DFT results

Calculations on the neutral vacancy in diamond (C) (54-atom cell) with DFT-PBE yield a mean outward shift of the defect site's first shell of neighbours of 0.125 Å and a largest shift of a host atom of 0.125 Å. Calculations on a neutral Ni vacancy (site 3 of 3) in HfZrNi2Al2 (P-62m) (36-atom cell) with DFT-PBEsol yield a mean outward shift of the defect site's first shell of neighbours of -0.119 Å and a largest shift of a host atom of 0.124 Å. Calculations on a neutral N monovacancy (next to 3 Si) in Zr$_{3}$Si$_{3}$N$_{8}$ (R3) (28-atom cell) with DFT-r2SCAN yield a mean outward shift of the defect site's first shell of neighbours of 0.056 Å and a largest shift of a host atom of 0.159 Å. Calculations on a neutral Ni monovacancy (site 1 of 2) in CoNi$_{4}$Si$_{10}$ (Immm) (30-atom cell) with DFT-PBEsol yield a mean outward shift of the defect site's first shell of neighbours of -0.107 Å and a largest shift of a host atom of 0.143 Å. Calculations on a neutral In monovacancy (site 2 of 2) in InGaAlSb$_{3}$ (P1) (24-atom cell) with DFT-r2SCAN yield a mean outward shift of the defect site's first shell of neighbours of -0.292 Å and a largest shift of a host atom of 0.360 Å. Calculations on a neutral Ta vacancy in AlTaCSi (R3m) (28-atom cell) with DFT-r2SCAN yield a mean outward shift of the defect site's first shell of neighbours of 0.043 Å and a largest shift of a host atom of 0.571 Å. Calculations on a neutral As-on-Sb antisite (next to 2 Al and 2 B) in BAlSbAs (P1) (48-atom cell) with DFT-PBEsol yield a mean outward shift of the defect site's first shell of neighbours of -0.147 Å and a largest shift of a host atom of 0.172 Å. With DFT-PBEsol, we obtain for a neutral Ge monovacancy (site 2 of 3) in ordered Ge$_{1.5}$Si$_{1.5}$N$_{4}$ (Pm) (28-atom cell) a mean outward shift of the defect site's first shell of neighbours of 0.038 Å and a largest shift of a host atom of 0.200 Å. Calculations on a neutral Ga monovacancy (next to 3 As and 1 Sb) in Ga$_{3}$PAsSb (P3m1) (24-atom cell) with DFT-PBE yield a mean outward shift of the defect site's first shell of neighbours of -0.280 Å and a largest shift of a host atom of 0.432 Å. With DFT-PBE, we obtain for a neutral Zn monovacancy in ZnTe (I-4m2) (under -1% of biaxial strain in the (001) plane, 32-atom cell) a mean outward shift of the defect site's first shell of neighbours of -0.184 Å and a largest shift of a host atom of 0.185 Å. With DFT-PBEsol, we obtain for the neutral vacancy in β-Co (27-atom cell) a mean outward shift of the defect site's first shell of neighbours of -0.005 Å and a largest shift of a host atom of 0.007 Å. With DFT-r2SCAN, we obtain for a neutral Na monovacancy (10-fold site) in Na$_{4}$HgP$_{2}$ (R-3m) (28-atom cell) a mean outward shift of the defect site's first shell of neighbours of -0.101 Å and a largest shift of a host atom of 0.371 Å. Calculations on a neutral C monovacancy (site 3 of 3) in Zr$_{4}$MoC$_{5}$ (R-3m) (30-atom cell) with DFT-PBE yield a mean outward shift of the defect site's first shell of neighbours of 0.194 Å and a largest shift of a host atom of 0.302 Å. With DFT-r2SCAN, we obtain for a neutral Ti monovacancy in TiCrC$_{2}$ (R-3m) (28-atom cell) a mean outward shift of the defect site's first shell of neighbours of -0.016 Å and a largest shift of a host atom of 0.225 Å. Calculations on a neutral Rh-on-Co antisite defect in RhCoAl$_{2}$ (P4/mmm) (32-atom cell) with DFT-PBE yield a mean outward shift of the defect site's first shell of neighbours of 0.042 Å and a largest shift of a host atom of 0.042 Å. With DFT-PBEsol, we obtain for a neutral Sn monovacancy (site 3 of 3) in ordered Sn$_{0.75}$Ge$_{0.25}$O$_{2}$ (Pmmm) (24-atom cell) a mean outward shift of the defect site's first shell of neighbours of 0.024 Å and a largest shift of a host atom of 0.051 Å. With PBE+D3(BJ), we obtain for a neutral Te-on-Se antisite defect (site 3 of 6) in W$_{3}$MoSe$_{6}$Te$_{2}$ (P3m1) (36-atom cell) a mean outward shift of the defect site's first shell of neighbours of 0.072 Å and a largest shift of a host atom of 0.081 Å. Calculations on a neutral In monovacancy in AlInO$_{3}$ (R3c) (40-atom cell) with DFT-r2SCAN yield a mean outward shift of the defect site's first shell of neighbours of 0.127 Å and a largest shift of a host atom of 0.191 Å. With DFT-PBEsol, we obtain for a neutral Fe monovacancy in NaFeO$_{2}$ (C2/m) (32-atom cell) a mean outward shift of the defect site's first shell of neighbours of 0.230 Å and a largest shift of a host atom of 0.344 Å. Calculations on a neutral Ge monovacancy in LaCu$_{2}$Ge$_{2}$ (I4/mmm) (25-atom cell) with DFT-r2SCAN yield a mean outward shift of the defect site's first shell of neighbours of -0.120 Å and a largest shift of a host atom of 0.160 Å. Calculations on a neutral Zr monovacancy in ZrCl$_{3}$ (P6$_{3}$/mcm) (24-atom cell) with PBE+D3(BJ) yield a mean outward shift of the defect site's first shell of neighbours of 0.038 Å and a largest shift of a host atom of 0.429 Å. Calculations on a neutral Pt-on-Si antisite defect (4-fold site) in Pt$_{2}$Si$_{3}$ (P6$_{3}$/mmc) (30-atom cell) with DFT-PBEsol yield a mean outward shift of the defect site's first shell of neighbours of 0.361 Å and a largest shift of a host atom of 0.473 Å. Calculations on a neutral H monovacancy (3-fold site) in LiScCoH$_{5}$ (P4/nmm) (32-atom cell) with DFT-PBE yield a mean outward shift of the defect site's first shell of neighbours of 0.049 Å and a largest shift of a host atom of 2.117 Å. Calculations on a neutral Ba monovacancy in CsBaSb$_{4}$ (Pm) (36-atom cell) with DFT-PBE yield a mean outward shift of the defect site's first shell of neighbours of -0.037 Å and a largest shift of a host atom of 0.541 Å.